Computed values

crystal	symmetry	system	theory	remark	result
antipolar orthorhombic (Pbca) ZrO2 with Gd on 3.12% of the cation sites and F on 1.56% of the anion sites	-	stress-free, one quasi-random Zr31GdO63F cell	PBEsol	not checked against measurements	total energy relative to the ferroelectric orthorhombic phase (Pca21) -9.9 meV per formula unit
gas-phase dissociation PH2(OSiMe3) → PH2 + OSiMe3	-	-	ωB97M-V//ωB97X-D3(BJ)	not checked against measurements	bond dissociation energy (BDE) at 0 K 3.99 eV
α-cristobalite SiO2(101) surface with 4.9 single silanol groups/nm²	-	reaction O-H* + SiMeCl3 → O-SiMeCl2* + HCl (first ligand exchange), 1.63 nm² supercell	transition-state theory on RPBE//r2SCAN+rVV10	r2SCAN+rVV10 missed its lab check on barriers	log_10 r for barrier crossing from the gas phase (r in s⁻¹ per unoccupied site, p = 1 Torr, T = 100 °C) -18.2; log_10 r for barrier crossing from the gas phase (r in s⁻¹ per unoccupied site, p = 1 Torr, T = 200 °C) -14.3; log_10 r for barrier crossing from the gas phase (r in s⁻¹ per unoccupied site, p = 1 Torr, T = 300 °C) -11.7; log_10 r for barrier crossing from the gas phase (r in s⁻¹ per unoccupied site, p = 1 Torr, T = 400 °C) -9.9
AlMe2Cl adsorbed on fluorinated α-Al2O3(0001), with 15.3 bridging F per nm²	-	coverage 0.73 per nm², intact	rev-vdW-DF2//r2SCAN+rVV10	not checked against measurements; counts from the monomer, though the vapour can be largely dimers	E_ads (negative for stable adsorption) -0.35 eV
beta-gallium(III) oxide	-	F_i, q = -1, without phonon-carrier scattering, orientational average	HSE06 (partly with r2SCAN force constants) + T-matrix and Boltzmann transport	the same calculation in r2SCAN missed its lab check on dopants that give free carriers; the defect's scattering is probably a little low	phononic thermal conductivity at 300 K with 1 × 10¹⁷ defects per cubic centimeter 16.2 W m⁻¹ K⁻¹; κ_lat(300 K) at a defect concentration of 1×10¹⁸ cm⁻³ 16.2 W m⁻¹ K⁻¹; kL (300 K, defect conc. 1e19 cm⁻³) 16.0 W m⁻¹ K⁻¹; lattice thermal conductivity κL (300 K, 1e20 defects/cm³) 14.3 W m⁻¹ K⁻¹; phonon thermal conductivity at 300 K and a defect density of 1 × 10²¹ cm⁻³ 9.03 W m⁻¹ K⁻¹
(001)Ge/Al2O3 structure	-	model's 2 Ge atoms bonded to two Ge, one H and one O in the Ge in a stack	PBEsol on HSE06 geometries	atoms' shifts narrowly missed their lab check; one small model of the interface	mean initial-state ΔBE(Ge 2p) relative to the Ge interior average 0.04 eV; minimum initial-state Ge 2p core-level shift relative to the mean line inside the Ge -0.18 eV; initial-state Ge 2p binding energy shift (maximum value, zero at the mean line inside the Ge) 0.26 eV
indium gallium oxide (amorphous, 2 In per 1 Ga)	-	metal with a share of the trapped electrons at an O vacancy holding one H (charge -1; with two electrons trapped on metals)	r2SCAN ΔSCF	not checked against measurements; a learned potential made the glass; without the cell's charged background, about 0.2 eV higher per unit of positive charge; some sites may ionize in a larger cell; most sites are probably less stable than at charge +1	ΔEB(In 3d) relative to the In average in the defect-free film (mean of 5 sites where the atom is In) -0.31 eV; lowest shift in In 3d core-electron binding energy (ΔCEBE) among 5 indium sites, measured from the indium mean in the defect-free film -0.63 eV; highest indium 3d binding-energy shift among the 5 sites occupied by indium, with that element's mean in the defect-free film taken as zero -0.12 eV
gaseous NbOCl2	-	name: dichlorooxoniobium	ωB97M-V//ωB97X-D3(BJ)	not checked against measurements	vertical IP 9.09 eV; adiabatic IE 8.73 eV
(Zn, Hf)-codoped w-GaN with Zn on 16.7% and Hf on 16.7% of cation sites	-	(0001) film, -2% biaxial strain, one Ga32Zn8Hf8N48 SQS	r2SCAN+rVV10	not checked against measurements	squared thickness-mode coupling factor k_t² 2.6 %
clean Cu(111)	-	tricarbonyl(trimethylenemethane)ruthenium adsorbed on a full inhibitor layer of 2,2,6,6-tetramethyl-3,5-heptanedione (enol) (bound by Hthd → C11H19O2* + ½ H2; 1.3 per nm²), less one molecule per cell,, 1.48 nm² supercell	optB88-vdW//r2SCAN+rVV10	not checked against measurements; the inhibitors move aside, over an unknown barrier	molecular adsorption energy, E(surface + molecule) − E(surface) − E(molecule) -0.74 eV
gas-phase ion-pair formation e⁻ + Me2S2 → CH3SSCH2⁺ (rearranged) + H⁻ + e⁻	-	parent molecule: dimethyl disulfide	r2SCAN-D4//ωB97X-D3(BJ)	not checked against measurements	thermochemical onset at 0 K 10.06 eV
bare Mo(110)	-	reaction HfCl4 → HfCl3* + Cl* (dissociative adsorption), 1.12 nm² cell	r2SCAN+rVV10	not checked against measurements	reactant adsorption energy (negative if bound) -3.23 eV; energy change on going from the separated reactants to the product -3.18 eV; E_rxn at the most stable site found (product vs. separated reactants) -3.23 eV
Ni5Ga3	Cmmm	(010) top surface, current in that plane and perpendicular to [001], single crystal with fully diffuse surfaces, with the a axis shorter than b	r2SCAN + a Boltzmann size-effect model	not checked against measurements; its bulk resistivity comes from a calculation that missed its lab check	electrical resistivity as a 5 nm thin film at 295 K 22.1 micro-ohm cm; electrical resistivity as a 10 nm thin film at 295 K 17.2 micro-ohm cm; electrical resistivity as a 20 nm thin film at 295 K 14.3 micro-ohm cm
the reaction CH3CHCHC* → CH3CCHC* + H* on Ru(10-11)	-	-	rev-vdW-DF2	-	stretched C-H bond length in the TS geometry (bond breaking) 1.54 angstrom; absolute value of the transition-state imaginary frequency, frozen slab 885 1/cm; net charge on the adsorbate at the saddle point (Bader partitioning) -0.81 e; zero-point energy correction to the forward activation energy -0.18 eV
reaction Rh(acac)3* → Rh(acac)2* + acac* on Si-terminated MnP-type RhSi(011) (axes b < a < c) precovered with 2.5 N(CH3)2 per nm²	-	1.58 nm² cell, acac: acetylacetonate	rev-vdW-DF2	a lower path may have been missed	stretched Rh-O bond length in the TS geometry (bond breaking) 2.50 angstrom; absolute value of the transition-state imaginary frequency, frozen slab 108 1/cm; net charge on the adsorbate at the saddle point (Bader partitioning) -1.46 e; zero-point energy correction to the forward activation energy -0.10 eV
AlMe2Cl adsorbed on hydroxylated monoclinic ZrO2(001), with 7.5 bridging OH per nm²	-	molecular adsorption, coverage 0.93 nm⁻²	HSE06-D3//r2SCAN+rVV10	not checked against measurements	ΔE_ads relative to ½ [Al(CH3)2Cl]2(g) -1.65 eV
aqueous-phase oxidation of SiH2(SiH3)-SiH3 (a model cluster for silicon) by HO2⁻ at the Si-Si bond	-	1 M etchant, +3 explicit H2O, multi-step oxidation	DLPNO-CCSD(T)/CBS//B3LYP-D4 plus ωB97M-V/SMD solvation	this method missed its lab check	relative Gibbs energy of the pre-reactive complex (25 °C, separated reactants as zero) 30.3 kJ/mol; relative Gibbs energy of TS1 (Si-O formation, 25 °C, separated reactants taken as zero) 32.4 kJ/mol; intermediate Gibbs free energy w.r.t. reactants at infinite separation (unbroken bond, 25 °C) 22.7 kJ/mol; G(TS2) − G(separated reactants) at 25 °C (TS2: Si–O formation, Si–Si and O–O cleavage) 41.6 kJ/mol; relative free energy of the product complex (PC) at 25 °C, with the sum of the isolated reactants set to zero -500.1 kJ/mol
gaseous Ni(CO)2(NMe3)	-	name: dicarbonyl(trimethylamine)nickel	ωB97X-D3(BJ)	-	Ni–C distance (center to ligand) 1.767 angstrom; r(Ni-N) 2.069 angstrom; ∠C–Ni–C 121 deg; narrowest C–Ni–N angle 119 deg; maximum bond angle θ(C-Ni-N) 120 deg
iridium monosilicide	Pnma	V_Si–H complex, H in 2-fold Ir coordination	r2SCAN	-	d_min(H-Ir) 1.73 angstrom; H offset from the closest perfect-lattice Si position (a vacancy) 0.98 angstrom
Ir5Sn7	I4mm	r2SCAN lattice parameters and atomic positions	LAK + Boltzmann transport with a constant relaxation time	the same calculation in r2SCAN missed its lab check on Hall coefficients for a constant mean free path	low-field Hall coefficient R0 for H ∥ a at T = 295 K 14.3 ×10⁻¹⁰ m³/C; low-field ordinary Hall coeff. (295 K, B ∥ c, n-type negative) 12.6 ×10⁻¹⁰ m³/C; ordinary Hall coefficient R0 in the weak-field limit at 295 K, averaged over directions (negative for electron-like carriers) 13.8 ×10⁻¹⁰ m³/C
wurtzite GaN	P63mc	O on N's site next to a vacancy of Ga, charge -1, spin 1/2, about C1 symmetry, nucleus: O with 3 Ga at 1.89 to 1.90 Å, part of the defect, 3.63 Å from the atom with the most spin	DD-PBE0 on HSE06 geometries	-	a_iso(¹⁷O) 0.57 MHz; ¹⁷O dipolar hyperfine coupling T (A∥ = a_iso + 2T) -0.37 MHz; ¹⁷O quadrupolar coupling constant CQ 5.99 MHz; Voronoi spin population of the atom 0.001 electrons
clean TiN(100)	-	reaction [C2H5S]* + Ru(tmm)(CO)3 → [C2H5S]Ru(tmm)(CO)2* + CO (Ru(tmm)(CO)3 = tricarbonyl(trimethylenemethane)ruthenium) at a full inhibitor layer of ethanethiol (bound by EtSH → C2H5S* + ½ H2; 5.0 per nm²), 1.78 nm² supercell	optB88-vdW//r2SCAN+rVV10	not checked against measurements; an unconfirmed saddle; its electronic state is in doubt; other bonds change too	transition-state energy relative to the adsorbed state 2.05 eV
aqueous [Ru(C3H4N2)2(H2O)4]³⁺	-	octahedral, doublet, ligand bound by 2 ring N, protonated at ring N ×2; ligand, in any protonation state: imidazole	B3LYP-D4/C-PCM with no outer waters	-	harmonic wavenumber of the highest-frequency mode 3793 1/cm
amorphous InGaZnO4 quenched at 3 K/ps	-	Ga atom (bonded to 4 O at 1.83 to 1.92 Å), undefected host, quenched structure no. 7	r2SCAN	such values missed their lab check; a learned potential made the glass	⁷¹Ga NMR quadrupolar coupling parameter C_Q 21.1 MHz; asymmetry parameter η of the electric field gradient tensor 0.40